{"compound": "P6SiSn5", "space_group": "#8", "method": "r2SCAN+rVV10", "average nearest-neighbor distance around Sn (CN = 3) [angstrom]": 2.532, "average nearest-neighbor distance around Si (CN = 3) [angstrom]": 2.279}
{"compound": "BaO3Sn2", "space_group": "#15", "method": "r2SCAN", "average nearest-neighbor distance around Sn (CN = 3) [angstrom]": 2.082}
{"compound": "Ge3O4Sn", "space_group": "#1", "method": "r2SCAN+rVV10", "average nearest-neighbor distance around Sn (CN = 3) [angstrom]": 2.159}
{"compound": "PbRb2Se4SnSr", "space_group": "#8", "method": "r2SCAN", "average nearest-neighbor distance around Sn (CN = 3) [angstrom]": 2.719, "average nearest-neighbor distance around Pb (CN = 3) [angstrom]": 2.828}